Computed values

the Pd-Pt-In compound Pd2PtIn3 (P-3m1, trigonal) was studied in HSE06 (remark: doubtful: the cells may differ in a second way, such as a distortion that only some of them made, so their differences needn't come from the stated change), where its highest Gamma-point phonon wavenumber of the calculated cell equals 154.5 1/cm.

Within MACE-MPA-0 (machine-learned potential), the vanadium niobium tungsten carbide VNbWC3 (I4mm, tetragonal) is found to have a highest Gamma-point phonon wavenumber of the calculated cell of 718.2 1/cm.